Computed values

interstitial O in the subsurface of Si/Ti-terminated TiSi(210), axes b < c < a, the most weakly bound atom of an adsorbed layer of 5.1 O atoms/nm² (5 per cell), with the others left on the surface, most stable site up to 2.15 Å deep; rev-vdW-DF2; Δr_max of the host atoms (due to all O in the cell) 0.32 Å; lattice distortion energy of the host per cell, induced by all O atoms together 1.32 eV
the transition state for diffusion of O into the W(110) surface, the most weakly bound atom of an adsorbed layer of 10.5 O atoms/nm² (6 per cell), with the others left on the surface, between its most stable site on the surface and that up to 2.15 Å deep; rev-vdW-DF2 (remark: the saddle leads to a state with another adatom moved); Δr_max of the host atoms (due to all O in the cell) 0.37 Å; lattice distortion energy of the host per cell, induced by all O atoms together 1.60 eV
S absorbed interstitially beneath the Si-terminated RhSi(011) surface (MnP-type structure), b < a < c setting, S coverage 1.3 nm⁻², lowest-energy site ≤ 2.15 Å deep; rev-vdW-DF2 (remark: metastable, as a structure with a displaced host atom lies over 1 eV lower); maximum displacement of the host atoms 0.89 Å; host-lattice distortion energy E_dist 3.13 eV
P adatom on the mixed Al/Ru-terminated RuAl(110) surface, 1.3 P/nm², most stable site; rev-vdW-DF2; maximum displacement of the host atoms 0.09 Å; host-lattice distortion energy E_dist 0.11 eV
atomic N on the ferromagnetically ordered Co(0001) surface, 5 N adatoms per cell (10.5 nm⁻²), the most weakly bound one in its preferred site while the rest remain adsorbed; rev-vdW-DF2; Δr_max of the host atoms (due to all N in the cell) 0.27 Å; lattice distortion energy of the host per cell, induced by all N atoms together 0.70 eV
transition state for F diffusion into Al/Co-terminated CoAl(110), 4.4 F nm⁻² adsorbed layer with 3 atoms per cell, most weakly bound atom, between its lowest-energy site at depth 0 to 2.15 Å and that at depth 2.15 to 4.3 Å, other atoms of the layer left on the surface; rev-vdW-DF2 (remark: the saddle leads to a state with a displaced host atom); Δr_max of the host atoms (due to all F in the cell) 0.62 Å; lattice distortion energy of the host per cell, induced by all F atoms together 2.42 eV
transition state for N diffusion into Ni/Si-terminated NiSi(010), axes b < a < c, the most weakly bound atom of an adsorbed layer of 5.2 N atoms/nm² (3 per cell), with the others left on the surface, between its most stable site up to 2.15 Å deep and that 2.15 to 4.3 Å deep; rev-vdW-DF2; Δr_max of the host atoms (due to all N in the cell) 0.79 Å; lattice distortion energy of the host per cell, induced by all N atoms together 2.31 eV
transition state for O diffusion into Si-terminated PtSi(011), cell axes b < a < c, 1.3 O per nm², between the most stable adsorption site and the most stable site within the top 2.37 Å; rev-vdW-DF2 (remark: the saddle leads to a state with a displaced host atom); maximum displacement of the host atoms 1.04 Å; host-lattice distortion energy E_dist 2.76 eV
subsurface interstitial O under the Mo/Si-terminated tetragonal MoSi2(110) surface, the most weakly bound atom of an adsorbed layer of 5.6 O atoms/nm² (3 per cell), with the others left on the surface, most stable site 2.15 to 4.3 Å deep; rev-vdW-DF2; Δr_max of the host atoms (due to all O in the cell) 0.45 Å; lattice distortion energy of the host per cell, induced by all O atoms together 2.17 eV
subsurface interstitial S under the stepped Ir(211) surface, 1.4 S atoms/nm², most stable site up to 2.15 Å deep; rev-vdW-DF2 (remark: a host atom moved far off its site); maximum displacement of the host atoms 1.29 Å; host-lattice distortion energy E_dist 3.90 eV
atomic Si on the Nb(110) surface, 1.6 Si atoms/nm², most stable site; rev-vdW-DF2; maximum displacement of the host atoms 0.15 Å; host-lattice distortion energy E_dist 0.20 eV
adatom of oxygen on the (111)-oriented palladium surface, 9 O adatoms per cell (15.1 nm⁻²), the most weakly bound one in its preferred site while the rest remain adsorbed; rev-vdW-DF2 (remark: metastable, as a structure with a displaced host atom lies over 1 eV lower); Δr_max of the host atoms (due to all O in the cell) 0.04 Å; lattice distortion energy of the host per cell, induced by all O atoms together 0.06 eV